According to PBEsol, Sr2UNiO6 (Fm-3m) has a ρ of 7.069 g/cm^3, a mean nearest-neighbour (NN) spacing of 2.175 Å, a unit-cell edge length a of 8.111 Å and a mean Ni-site bond distance (CN = 6) of 1.994 Å.

At the r2SCAN level, RbInP (C2/m) shows a speed of sound (shear waves, polycrystal) of 2.124 km s⁻¹ and a Debye temperature derived from elastic moduli of 227.4 K.